bare Ru(0001), tetrakis(dimethylamido)hafnium adsorbed, 1.01 nm² cell by r2SCAN+rVV10 (remark: crowded by its periodic images) -> nearest-neighbor distance from the molecule's Hf to surface Ru 2.85 Å, nearest-neighbor distance from the molecule's N to surface Ru 2.22 Å, maximum adsorption-induced Hf–N bond stretching in the molecule 5 %, total Bader charge of the adsorbed molecule 0.01 e